{"compound": "one HF molecule on free-standing monolayer h-BN with a triangular nine-atom hole (six B and three N) whose 9 rim atoms each carry one H", "system": "in its physisorption well on the way in", "method": "HSE06-D3(BJ) on r²SCAN+rVV10 geometries", "calculated gap between the filled and empty levels at Γ (in a periodic sheet of 96 atoms) [eV]": 5.47}